DFT results

Q: What does GGA-PBEsol give for CaPdCuGa₂ (I4̄m2, #119)?
A: The incompressibility is 75 GPa.

Q: What does HSE give for BaLaTe2 (R-3m) (+2% biaxial strain in the (0001) plane)?
A: The theoretical energy gap is 0.00 eV.